Simulation summary

With optPBE-vdW, we obtain for Pt2 Rh1 Zn1(100) (space group I4/mmm) (5.8 Å film) (remark: doubtful: it includes the strain energy of another functional's geometry) a surface energy per unit area of 1.83 J m⁻².
Calculations on As4 Be1 Sn2 Zn1(100) (space group I-42m) (14.4 Å film) with DFT (LDA) (remark: doubtful: it includes the strain energy of another functional's geometry) yield a surface energy per unit area of 1.06 J m⁻².
With DFT-r2SCAN, we obtain for the (11-20) face of SrZnO2 (strontium zinc oxide) (space group R-3m) (5.7 Å film) a surface energy per unit area of 0.63 J m⁻².
With HSEsol, we obtain for Au1 In2 Sb1 Sn2(11-20) (space group R-3m) (5.4 Å film) (remark: doubtful: it includes the strain energy of another functional's geometry) a surface energy per unit area of 0.39 J m⁻².
With DFT-PBEsol, we obtain for Ba1 Si1 Te3(100) (space group P-1) (16.9 Å film) a surface energy per unit area of 0.13 J m⁻².
Calculations on As2 Au2 Ba1 Ca1(11-20) (space group P-3m1) (4.5 Å film) with DFT-HSE06 (remark: doubtful: it includes the strain energy of another functional's geometry) yield a surface energy per unit area of 0.76 J m⁻².
Calculations on the (100) surface of NaAgN2O4 (space group Fdd2) (7.7 Å film) with DFT-r2SCAN (remark: doubtful: it includes the strain energy of another functional's geometry) yield a surface energy per unit area of 0.18 J m⁻².
With AM05, we obtain for the (010) face of TiAl (titanium aluminide) (space group Pmma) (17.4 Å film) (remark: doubtful: it includes the strain energy of another functional's geometry) a surface energy per unit area of 1.80 J m⁻².
Calculations on the (10-11) surface of Mg2Sc2Ag3 (space group R-3m) (8.1 Å film) with DFT-r2SCAN yield a surface energy per unit area of 1.14 J m⁻².
With PET-OMAD-S (machine-learned potential), we obtain for Au2 Cu1 Sn4(001) (space group C2/m) (17.6 Å film) a surface energy per unit area of 0.53 J m⁻².
Calculations on the (100) surface of LaGaAl3 (space group I4mm) (8.5 Å film) with WC (remark: doubtful: it includes the strain energy of another functional's geometry) yield a surface energy per unit area of 1.03 J m⁻².
Calculations on La1 Rh1 Sn3(100) (space group I4mm) (4.7 Å film) with DFT-PBEsol yield a surface energy per unit area of 0.91 J m⁻².
Calculations on Ba1 Pt1 Ti1(100) (space group P4/nmm) (11.3 Å film) with DFT-HSE06 (remark: doubtful: it includes the strain energy of another functional's geometry) yield a surface energy per unit area of 0.97 J m⁻².
With rMS-RPBEl, we obtain for Ge2 Sc1 Y1(010) (space group Pmc2_1) (16.7 Å film) (remark: doubtful: it includes the strain energy of another functional's geometry) a surface energy per unit area of 1.44 J m⁻².
With PET-OMat-S (machine-learned potential), we obtain for Co1 Ni2 Pd1(100) (space group I-4m2) (3.6 Å film) a surface energy per unit area of 1.94 J m⁻².
Calculations on the (110) surface of Ca4Mg (space group I4/m) (20.3 Å film) with DFT-PBEsol yield a surface energy per unit area of 0.56 J m⁻².
Calculations on Ir1 Pd2 Te6(10-10) (space group P-31m) (6.2 Å film) with r²SCAN+SOC (remark: doubtful: it includes the strain energy of another functional's geometry) yield a surface energy per unit area of 0.61 J m⁻².
With DFT-HSE06, we obtain for the (010) surface of TaNbNi (space group Fddd) (4.2 Å film) (remark: doubtful: it includes the strain energy of another functional's geometry) a surface energy per unit area of 2.64 J m⁻².
Calculations on B2 Nb3(101) (space group P4/mbm) (8.7 Å film) with PET-OMat-S (machine-learned potential) yield a surface energy per unit area of 3.14 J m⁻².
With DFT-PBEsol, we obtain for the (100) surface of Ir2Si (space group Pnma) (10.5 Å film) a surface energy per unit area of 2.72 J m⁻².
Calculations on the (001) face of WGe2 (tungsten digermanide) (space group Pnma) (12.8 Å film) with DFT-PBEsol yield a surface energy per unit area of 2.63 J m⁻².
With r²SCAN+rVV10, we obtain for Ni3 Ti1 Zn2(10-10) (space group P-3m1) (10.6 Å film) a surface energy per unit area of 2.42 J m⁻².
With DFT-HSE06, we obtain for Ge6 Ta2 W1(001) (space group C222) (20.1 Å film) (remark: doubtful: it includes the strain energy of another functional's geometry) a surface energy per unit area of 1.73 J m⁻².
With DFT-r2SCAN, we obtain for Cu2 Pt1 Rh1(11-20) (space group R3m) (5.3 Å film) a surface energy per unit area of 2.12 J m⁻².